An O atom (bonded to 1 In and 2 Ga; 2.55 Å from the defect) at an O vacancy with one H 2.1 Å away (charge -1; as H on metal; the missing O was bonded to 2 Ga and 1 Zn; the metals nearest to the vacant site are Ga at 1.4 Å, Ga at 1.4 Å, Zn at 1.9 Å, Ga at 3.8 Å and In at 3.8 Å) in low-density a-InGaZnO4 (ρ = 5.24 g/cm³) was studied in LAK on r²SCAN geometries (remark: such values missed their lab check; a learned potential made the glass; metals trap two of the electrons, and in HSE06 such forms are almost never as stable as charge +1), where its ¹⁷O NMR quadrupolar coupling parameter C_Q equals 4.78 MHz.
Boron replacing gallium paired with arsenic replacing nitrogen (B_Ga–As_N) in wurtzite gallium(III) nitride (charge +2, C1 symmetry, local vibrational mode: the 6th highest of 8, in a phonon gap) was studied in r²SCAN (remark: its lab check passed, but had no case like this), where its harmonic wavenumber equals 422 cm⁻¹ and its harmonic LVM frequency for ¹⁰B instead of ¹¹B at the defect B site equals 426 cm⁻¹.
Within r²SCAN+rVV10, a Si atom (bonded to 2 C and 2 Cl) of intact adsorbed SiMe2Cl2 on bare Ru(0001) (coverage 0.99 per nm²) (remark: at best metastable, as a reacted form is lower) is found to have a shortest Si-C bond distance of 1.84 Å, a largest bonded Si–C distance of 1.85 Å, a d_Si-Cl of 2.09 Å and a z − z(top heavy atom of the adsorbate-free surface) of 3.6 Å.
Within r²SCAN+rVV10, P21/c-phase Hf0.5Zr0.5O2 with 3.12% of the cation sites taken by Al and 1.56% of the anion sites taken by H (stress-free, one quasi-random Zr16Hf15AlO63H cell) (remark: not checked against measurements) is found to have a smallest pseudocubic lattice constant of 5.110 Å, a median of the three pseudocubic lattice parameters of 5.188 Å and a largest pseudocubic lattice parameter of 5.290 Å.
interstitial H in amorphous In-Sn oxide (In:Sn = 1:1) (charge -1, as a hydroxyl whose O is bonded to Sn at 2.12 Å, In at 2.20 Å, with the next O 1.6 Å from H) was studied in r²SCAN (remark: a learned potential made the glass; this method's wavenumbers just missed their lab check), where its ω(O-H), harmonic stretch equals 2887 cm⁻¹, its O–H distance equals 1.006 Å and its Bader charge of H equals 0.60 e.
Within harmonic transition-state theory on optB88-vdW//rev-vdW-DF2, the β-Mo2N(001) surface reaction N2H4(ad) + I(ad) → NH2NH(ad) + HI(ad) (Mo/N termination) (remark: the same calculation in rev-vdW-DF2 missed its lab check on barriers) is found to have a log10(kf/s⁻¹) at 200 °C, per site at unit coverages of -6.2, a log10(kf/s⁻¹) at 300 °C, per site at unit coverages of -2.8, a log10(kf/s⁻¹) at 400 °C, per site at unit coverages of -0.4 and a log10 of the site-normalized backward rate constant in s⁻¹ at unit coverages, 300 °C of 10.0.
Within HSE06 ΔSCF on r²SCAN+rVV10 geometries, a Cl atom (bonded to 2 Hf of the surface) of reacted SiH3Cl (split into SiH3 (on O) and Cl (on Hf)) on bare, unpassivated (-111) surface of the monoclinic polymorph of HfO2 (coverage 0.76 per nm²) (remark: not checked against measurements; other products may be lower) is found to have an EB(Cl 2p3/2) − EB(Cl 2p3/2, Cl bonded to Si in SiH3Cl gas) of -2.82 eV.
Within r²SCAN, the Mg_Mo + C_i defect complex in cubic molybdenum (Im-3m, no. 229) (108-site supercell, 1.97 Å apart, sharing 4 host neighbours, C beside 5 Mo) is found to have a d_min(C-Mo) of 1.95 Å.
H elimination from adsorbed Rh(hfac)(CO)2, Rh(hfac)(CO)2* → Rh(CF3C(O)CC(CF3)O)(CO)2* + H*, on Rh(111) at a CO precoverage of 5.7 nm⁻² (1.57 nm² cell, hfac: hexafluoroacetylacetonate) was studied in harmonic transition-state theory on RPBE//rev-vdW-DF2 (remark: the barrier may be too high, as the path starts above the reactants' lowest state; may be too fast, as any rise to the separated fragments isn't counted), where its log10 of the probability of reaction per impinging gas molecule at 300 °C, provided the layer does not block it equals -28.5.
Within r²SCAN-D4//ωB97X-D3(BJ), the gas-phase ligand exchange In(CH3)3 + SiCl(CH3)3 → In(CH3)2Cl + Si(CH3)4 (remark: not checked against measurements) is found to have a ΔH of reaction at 298 K of -54.0 kJ mol⁻¹.
In interstitial in a-La2O3 (mean over cells' lowest sites) was studied in r²SCAN+rVV10 on r²SCAN geometries (remark: not checked against measurements; a learned potential made the glass), where its (+/3+) CTL above the VBM equals 1.56 eV.
Within r²SCAN, a Zn atom (bonded to 4 O; 3.90 Å from the defect) at an O vacancy with one H 3.1 Å away (charge -1; as H on metal; the missing O was bonded to 1 In, 1 Ga and 2 Zn; the metals nearest to the vacant site are In at 1.7 Å, In at 2.1 Å, Zn at 2.2 Å, Ga at 2.7 Å and Zn at 3.2 Å) in amorphous phase of In-Ga-Zn-O with 1:1:2 cation stoichiometry (remark: such values missed their lab check; a learned potential made the glass; metals trap two of the electrons, and in HSE06 such forms are almost never as stable as charge +1; includes a lasting rearrangement of the glass) is found to have a ⁶⁷Zn C_Q of 14.8 MHz and an electric field gradient asymmetry parameter of 0.82.